Calculated properties

When a gold substitutional on gallium in indium gallium zinc oxide (P2/m, #10) (Ga and Zn ordered in rows, charge -1, spin 1/2, about Cs symmetry, nucleus: O with 2 Zn at 1.90 Å, 1 Ga at 1.94 Å and 1 Au at 2.35 Å, 2.35 Å from the atom with the most spin) is calculated with HSE06 hybrid DFT, the isotropic ¹⁷O hyperfine constant A$_{iso}$ is -28.9 MHz, the anisotropic ¹⁷O hyperfine coupling constant b (A∥ = a + 2b) is -10.3 MHz, the ¹⁷O NQCC is 0.78 MHz, the asymmetry parameter η is 0.70, the site spin magnetisation (Voronoi-cell integration) is 0.058 electrons and the PAW-sphere s spin population of the atom is 0.004 electrons.